Simulation summary

cubic Fe in Im-3m, N diffusing interstitially, ferromagnetic, at the highest saddle for diffusion in three dimensions, N next to 4 Fe by RPBE => d<sub>min</sub>(N-Fe) 1.80 Å, d(N–nearest ideal Fe site) 1.60 Å, N jump distance 1.43 Å
a single Cu adatom at a close-packed step of Mo(110) by DFT-PBEsol (remark: the same calculation in r2SCAN+rVV10 missed its lab check on metal adatoms) => E<sub>ads</sub> at the step foot (vs. free atom, negative = bound) -4.280 eV